DFT results

germanium-arsenic-selenium glass (37 at.% Ge, 6 at.% As and 57 at.% Se)
functional: r²SCAN with HSE06's shift
remark: a learned potential made the glass
refractive index at 1550 nm: 2.846

Ti₂₈.₆Pb₇.₁O₆₄.₃ glass
functional: r²SCAN with HSE06's shift
remark: a learned potential made the glass
calculated Tauc gap: 3.68 eV
refractive index at 633 nm: 2.407

AsTe₄Se₅ glass
functional: r²SCAN+rVV10
remark: a learned potential made the glass
density: 4.977 g/cm³
Young's modulus: 15.9 GPa
mean coordination: 2.23
mean bond length: 2.569 Å
formation energy: 0.0749 eV/atom

Si₂₁.₂Mg₉.₉Zr₅.₅O₆₃.₄ glass
functional: r2SCAN
remark: a learned potential made the glass
static dielectric constant: 7.54

Sr₁₉.₅Al₁₇.₆Y₃.₅Si₂.₈O₅₆.₇ glass
functional: r2SCAN
remark: a learned potential made the glass
calculated gap with tail states: 3.73 eV

Zn₂₉.₅In₈.₉Si₆.₂O₅₅.₄ glass
functional: r²SCAN+rVV10
remark: a learned potential made the glass
density: 5.314 g/cm³
Young's modulus: 91.4 GPa
mean coordination of the cations: 4.41
mean bond length: 1.982 Å
formation energy: -1.86 eV/atom

Hf₁₄.₄Ta₁₁.₉Si₅O₆₈.₇ glass
functional: r²SCAN+rVV10
remark: a learned potential made the glass
density: 7.450 g/cm³
Young's modulus: 105 GPa
mean coordination of the cations: 5.64
mean bond length: 1.989 Å
formation energy: -3.30 eV/atom

arsenic-tellurium-selenium-sulfur glass (5 at.% As, 10 at.% Te, 45 at.% Se and 40 at.% S)
functional: r2SCAN
remark: a learned potential made the glass
static dielectric constant: 9.59

Si₂₃.₁Al₁₄.₈O₄₉.₇N₁₂.₄ glass
functional: r²SCAN with HSE06's shift
remark: a learned potential made the glass
calculated Tauc gap: 5.76 eV
refractive index at 633 nm: 1.648

silicon-antimony-tellurium-selenium glass (20 at.% Si, 45 at.% Sb, 30 at.% Te and 5 at.% Se)
functional: r²SCAN with HSE06's shift
remark: a learned potential made the glass; this method failed a lab check: Tauc gap, between like materials
calculated Tauc gap: 0.440 eV

Si₂₁Al₂₀.₂O₃₁.₇N₂₇ glass
functional: r²SCAN with HSE06's shift
remark: a learned potential made the glass
calculated Tauc gap: 5.13 eV
refractive index at 633 nm: 1.820

Zn₃₂.₆W₇.₁Ge₂.₁O₅₈.₂ glass
functional: r²SCAN with HSE06's shift
remark: a learned potential made the glass
refractive index at 633 nm: 2.003

Al₂₆.₅Sr₁₃.₁Si₂.₅O₅₇.₉ glass
functional: r²SCAN with HSE06's shift
remark: a learned potential made the glass
calculated Tauc gap: 5.33 eV
refractive index at 633 nm: 1.670